Simulation summary

When mobile holes (h⁺) in triclinic K<sub>2</sub>CaV<sub>2</sub>O<sub>7</sub> (P-1) is calculated with HSE06 with spin–orbit coupling (remark: The holes are so heavy that they may hop rather than move in bands, which the calculation assumes), the thermopower at 900 K for a doping level of 1e+18 cm⁻³ is 796 μV K⁻¹, the thermopower at 900 K for a doping level of 1e+19 cm⁻³ is 597 μV K⁻¹, the thermopower at 900 K for a doping level of 1e+20 cm⁻³ is 399 μV K⁻¹ and the thermopower at 900 K for a doping level of 1e+21 cm⁻³ is 200 μV K⁻¹.
When mobile holes (h⁺) in hexagonal trisodium bismuthide (P6<sub>3</sub>/mmc) is calculated with HSE06 with spin–orbit coupling, the thermopower at 900 K for a doping level of 1e+18 cm⁻³ is -46 μV K⁻¹, the thermopower at 900 K for a doping level of 1e+19 cm⁻³ is -12 μV K⁻¹, the thermopower at 900 K for a doping level of 1e+20 cm⁻³ is 165 μV K⁻¹ and the thermopower at 900 K for a doping level of 1e+21 cm⁻³ is 102 μV K⁻¹.
We ran HSE06 with spin–orbit coupling on n-type conduction in monoclinic BaSnO<sub>2</sub> (P2<sub>1</sub>/c) and found that its thermopower at 900 K for a doping level of 1e+18 cm⁻³ is -616 μV K⁻¹, its thermopower at 900 K for a doping level of 1e+19 cm⁻³ is -419 μV K⁻¹, its thermopower at 900 K for a doping level of 1e+20 cm⁻³ is -231 μV K⁻¹ and its thermopower at 900 K for a doping level of 1e+21 cm⁻³ is -88 μV K⁻¹.
When holes in HgCd4S5 (R3m) is calculated with HSE06 with spin–orbit coupling, the thermopower at 900 K for a doping level of 1e+18 cm⁻³ is 667 μV K⁻¹, the thermopower at 900 K for a doping level of 1e+19 cm⁻³ is 469 μV K⁻¹, the thermopower at 900 K for a doping level of 1e+20 cm⁻³ is 273 μV K⁻¹ and the thermopower at 900 K for a doping level of 1e+21 cm⁻³ is 109 μV K⁻¹.
We ran hybrid DFT (HSE06) on n-type conduction in tetragonal Er<sub>2</sub>MgGe<sub>2</sub> (P4/mbm) and found that its thermopower at 900 K for a doping level of 1e+18 cm⁻³ is 3 μV K⁻¹, its thermopower at 900 K for a doping level of 1e+19 cm⁻³ is 3 μV K⁻¹, its thermopower at 900 K for a doping level of 1e+20 cm⁻³ is 4 μV K⁻¹ and its thermopower at 900 K for a doping level of 1e+21 cm⁻³ is 5 μV K⁻¹.
When holes in Mg2Ga2Se5 (P-3m1) is calculated with r2SCAN with spin–orbit coupling (remark: The undoped crystal's own electrons and holes change the coefficient by 10 μV/K or more up to 10¹⁸ per cm³ at 900 K, and the second set's often at heavier doping and lower temperature too. Those values hang on the gap, and on giving electrons and holes the same relaxation time. r2SCAN usually makes a gap too narrow. HSE06 gives these bands a gap of 1.24 eV), the thermopower at 900 K for a doping level of 1e+18 cm⁻³ is 307 μV K⁻¹, the thermopower at 900 K for a doping level of 1e+19 cm⁻³ is 476 μV K⁻¹, the thermopower at 900 K for a doping level of 1e+20 cm⁻³ is 294 μV K⁻¹ and the thermopower at 900 K for a doping level of 1e+21 cm⁻³ is 146 μV K⁻¹.
We ran HSE06 with spin–orbit coupling on mobile holes (h⁺) in orthorhombic barium zinc oxide (Cmcm) and found that its thermopower at 900 K for a doping level of 1e+18 cm⁻³ is 785 μV K⁻¹, its thermopower at 900 K for a doping level of 1e+19 cm⁻³ is 587 μV K⁻¹, its thermopower at 900 K for a doping level of 1e+20 cm⁻³ is 390 μV K⁻¹ and its thermopower at 900 K for a doping level of 1e+21 cm⁻³ is 201 μV K⁻¹.
We ran r2SCAN with spin–orbit coupling on holes in Lu2Sn2O7 (Fd-3m) and found that its thermopower at 900 K for a doping level of 1e+18 cm⁻³ is 858 μV K⁻¹, its thermopower at 900 K for a doping level of 1e+19 cm⁻³ is 659 μV K⁻¹, its thermopower at 900 K for a doping level of 1e+20 cm⁻³ is 461 μV K⁻¹ and its thermopower at 900 K for a doping level of 1e+21 cm⁻³ is 264 μV K⁻¹.